Simulation summary

Compound & System & Method & Remark & Ionization potential (IP) [eV] \\
\hline
InSe & two-dimensional crystal, bilayer, 180° twist, Se on top of Se & PBE+D3 & - & 5.81 \\
GeSb$_2$Te$_4$ & two-dimensional crystal & DFT-PBE & doubtful & 4.30 \\
Bi$_2$Se$_2$Te & two-dimensional crystal, bilayer, 180° twist, Se on top of Se & PBE+D3(BJ) & - & 5.65 \\
GeBiSbTe₄ & two-dimensional (2D) nanosheet, two layers, turned 180°, Te over Te & DFT (LDA) & doubtful & 5.44 \\